{"formula": "In-Zn-O in the amorphous phase (In:Zn at. ratio 2:1)", "case": "O atom (neighbours In at 2.16 Å (which has 3 O), In at 2.20 Å (5 O), In at 2.21 Å (6 O), In at 2.44 Å (5 O); 2.79 Å from the defect) at an O vacancy with one H 3.3 Å away (charge 0; as H on metal; the missing O was bonded to 1 In and 2 Zn; the metals nearest to the vacant site are In at 2.0 Å, In at 2.0 Å, In at 2.6 Å, In at 2.7 Å and In at 3.8 Å)", "xc": "r²SCAN", "remark": "not checked against measurements; a learned potential made the glass; it may ionize in a larger cell; this form is never the stable one in HSE06", "oxygen-17 isotropic hyperfine coupling (HFC) [MHz]": -41.4, "smallest-magnitude principal component of the oxygen-17 hyperfine interaction [MHz]": -31.3, "¹⁷O hyperfine principal value (intermediate in magnitude) [MHz]": -31.7, "¹⁷O hyperfine coupling A_zz (largest-magnitude principal value) [MHz]": -61.0}
{"formula": "amorphous In-Ga-Zn-O (In:Ga:Zn = 2:1:2)", "case": "O atom (neighbours Ga at 1.94 Å (which has 4 O), Zn at 2.05 Å (4 O), In at 2.11 Å (6 O); 2.52 Å from the defect) at an O vacancy holding one H (charge 0; as H on metal; the missing O was bonded to 2 In and 1 Ga; nearest metals Ga at 1.6 Å, In at 1.7 Å, Ga at 3.3 Å, In at 3.4 Å and Zn at 3.5 Å)", "xc": "r²SCAN", "remark": "not checked against measurements; a learned potential made the glass; it may ionize in a larger cell; this form is never the stable one in HSE06", "oxygen-17 isotropic hyperfine coupling (HFC) [MHz]": -45.3, "smallest-magnitude principal component of the oxygen-17 hyperfine interaction [MHz]": -33.9, "¹⁷O hyperfine principal value (intermediate in magnitude) [MHz]": -34.3, "¹⁷O hyperfine coupling A_zz (largest-magnitude principal value) [MHz]": -67.8}